Computed values

## ZnHfN2 (space group No. 122), C dopant on a N site (C_N), 1 in every 16 substituted
DD-RSH-CAM results
calculated gap between the highest occupied and lowest unoccupied levels: 1.708 eV
M_tot per cell: 1 μB
largest atomic spin magnetic moment: 0.517 μB

## 2H-WSe2, Pt dopant on a W site (Pt_W), 25% Pt substitution
GFN1-xTB (tight binding) results
calculated gap between the highest occupied and lowest unoccupied levels: 0.000 eV

## KBaCoH6 (space group No. 216), Eu dopant on a K site (Eu_K), 1 in every 8 substituted
hybrid DFT (HSE06) results
calculated gap between the highest occupied and lowest unoccupied levels: 0.000 eV

## beta-Al2TiO5, Cu dopant on an Al site (Cu_Al), 1 in every 12 substituted
DD-PBE0 results
calculated gap between the highest occupied and lowest unoccupied levels: 3.188 eV

## In6GaAs5Sb2 (space group Cm), neutral In vacancy (site 6 of 6), 42-atom cell
DFT (r2SCAN) results
calculated gap between the highest occupied and lowest unoccupied levels: 0.000 eV

## CuInTe2 (space group Pmn21), Cd substituting for Cu, 1 in 8
DFT (r2SCAN) results
calculated gap between the highest occupied and lowest unoccupied levels: 0.000 eV

## RbAuCdS2 (space group No. 54), neutral Au-on-Cd antisite defect (Au_Cd), supercell of 40 atoms
DD-RSH-CAM results
calculated gap between the highest occupied and lowest unoccupied levels: 2.021 eV
M_tot per cell: 1 μB
largest atomic spin magnetic moment: 0.242 μB

## CdHg2ZnS4 (space group I-42m), Sb substituting for S, 1 in 16
DD-PBE0 results
calculated gap between the highest occupied and lowest unoccupied levels: 0.000 eV
largest atomic spin magnetic moment: 0.242 μB

## Ag2CdSnTe4 (space group No. 121), Sb dopant on a Te site (Sb_Te), 1 in every 16 substituted
DFT (r2SCAN) results
calculated gap between the highest occupied and lowest unoccupied levels: 0.000 eV

## Pb3Sn3SeTe5 (space group No. 10), neutral Pb vacancy (V_Pb) (next to 2 Se and 4 Te), supercell of 24 atoms
DFT-LDA results
calculated gap between the highest occupied and lowest unoccupied levels: 0.000 eV

## SrTa4O11 (space group No. 182), Mo dopant on a Ta site (Mo_Ta) (site 2 of 2), 1 in every 8 substituted
DFT (r2SCAN) results
calculated gap between the highest occupied and lowest unoccupied levels: 1.070 eV

## Mo2S3Te (space group No. 164)
rev-vdW-DF2 results
calculated gap between the highest occupied and lowest unoccupied levels: 0.184 eV

## K3NaZn2Sn2 (space group No. 6), neutral K vacancy (V_K) (site 3 of 3), supercell of 32 atoms
DFT-LDA results
calculated gap between the highest occupied and lowest unoccupied levels: 0.000 eV

## Sr2HfTiO6 (space group C2/m), Ta substituting for Ti, 1 in 4
hybrid DFT (HSE06) results
calculated gap between the highest occupied and lowest unoccupied levels: 0.000 eV

## MgC2O4 (space group No. 14), neutral O vacancy (V_O) (2-fold site), supercell of 28 atoms
DD-r2SCANH results
calculated gap between the highest occupied and lowest unoccupied levels: 5.264 eV

## BaAl2O4 (space group No. 182), P dopant on an O site (P_O) (5-fold site), 1 in every 24 substituted
r2SCAN+rVV10 results
remark: doubtful: the run may have ended in a false, metastable or unconverged electronic or spin state
calculated gap between the highest occupied and lowest unoccupied levels: 0.000 eV

## LiSrBi (space group No. 129), Cd dopant on a Li site (Cd_Li), 1 in every 8 substituted
DFT-LDA results
calculated gap between the highest occupied and lowest unoccupied levels: 0.000 eV

## ilmenite CdSnO3 (space group No. 148), Cu dopant on a Cd site (Cu_Cd), 1 in every 8 substituted
hybrid DFT (HSE06) results
calculated gap between the highest occupied and lowest unoccupied levels: 2.559 eV
M_tot per cell: 1 μB
largest atomic spin magnetic moment: 0.814 μB

## TiSi2-type RuAl2
optPBE-vdW results
calculated gap between the highest occupied and lowest unoccupied levels: 0.098 eV

## Y8CoIn3 (space group No. 186), neutral interstitial Y (Y_i), supercell of 24 atoms
hybrid DFT (HSE06) results
calculated gap between the highest occupied and lowest unoccupied levels: 0.000 eV

## Mg7CoGe6O21 (space group No. 148), middle pair
hybrid DFT (HSE06) results
calculated gap between the highest occupied and lowest unoccupied levels: 2.938 eV
M_tot per cell: 2 μB
largest atomic spin magnetic moment: 1.211 μB

## Y6ZnGeN8 (space group No. 111), neutral interstitial Y (Y_i), supercell of 32 atoms
LC-ωPBE results
calculated gap between the highest occupied and lowest unoccupied levels: 3.693 eV
largest atomic spin magnetic moment: 0.122 μB

## Ba2CuBiO6 (space group No. 139), neutral Bi vacancy (V_Bi), supercell of 40 atoms
DFT (r2SCAN) results
remark: doubtful: the moment doesn't fit the electron count, so bands are partly filled on this k-mesh
calculated gap between the highest occupied and lowest unoccupied levels: 0.000 eV

## pyrite-type SiN2, Nb dopant on a Si site (Nb_Si), 1 in every 16 substituted
DD-PBE0 results
calculated gap between the highest occupied and lowest unoccupied levels: 2.047 eV
M_tot per cell: 1 μB
largest atomic spin magnetic moment: 0.765 μB